Q: What does LDA give for CsK3H4 in Pm-3m?
A: The longitudinal speed of sound in a polycrystal is 3.599 km/s, the transverse speed of sound in a polycrystal is 2.136 km/s and the elastic Debye temperature is 248.0 K.